DFT results

Task: estimate the DFT-r2SCAN result for Ti4CN in P21/c, no. 14.
Answer: root-mean-square Fermi velocity 3.27 10⁵ m/s, plasma frequency along a 3.35 eV, plasma frequency along b 3.49 eV and plasma frequency along c 3.31 eV

Q: What does r²SCAN+rVV10 give for an Ag2MgSiS4(032) slab in Pc, no. 7 (remark: perhaps lowered by a distortion)?
A: The surface energy is 0.5 J/m2.

Task: estimate the r²SCAN+rVV10 result for CsTl4Sb2 in R-3m, no. 166.
Answer: bulk modulus 18 GPa

Task: estimate the r²SCAN+U result for CrVO4-type TiPO4.
Answer: formation energy -2.9 eV/atom

Task: estimate the DFT-r2SCAN result for the (10-10) surface of Sr3MgSi8 in R32.
Answer: work function 3.6 eV

Q: What does an optimally tuned hybrid (PBE-based, with a spin-orbit correction) give for Ca2Mg2CuP3 in P63/mmc, no. 194?
A: The calculated excess of the least direct gap over the band gap, by the optimally tuned hybrid is 1.15 eV.

Q: What does HSE06+D3 give for SbAsS3 in Pnma, no. 62?
A: The formation energy is -0.2 eV/atom.

Task: estimate the DFT-HSE06 result for Ca2Ti3O8 in C2/m, no. 12 (temperature: 300).
Answer: lattice thermal conductivity along c at 300 K by the Boltzmann equation in HSE06 3.64 W/(m K)